| compound | space group | case | lab value | functional | result |
|---|---|---|---|---|---|
| TiPdCdZn | Pmm2 | - | - | PET-MAD-S 1.6 (machine-learned potential) | bulk modulus B 110 GPa |
| magnesium monoxide(001) surface | - | film thickness 6.3 Å | MgO (Fm-3m): ionisation energy 6.7 eV (MIES) | DFT-PBEsol | valence band maximum below the vacuum level 5.28 eV |